Computed values

When a Zn atom (bonded to 4 O; 3.37 Å from the defect) at interstitial H (charge +1; as a hydroxyl; nearest metals Zn at 2.4 Å, Zn at 2.6 Å, In at 2.7 Å, Ga at 3.0 Å and In at 3.0 Å) in amorphous InGaZnO₄ generated with a cooling rate of 270 K/ps is calculated with DFT (r2SCAN) (remark: not checked against measurements; a learned potential made the glass; includes a lasting rearrangement of the glass; without the cell's charged background, about 0.2 eV higher per unit of positive charge; with the core hole its sign may differ), the initial-state zinc 1s core-electron binding energy minus its mean value in the film without defects is 0.07 eV and the Zn 1s BE shift (initial state only, same atom, defective minus pristine) is 0.12 eV.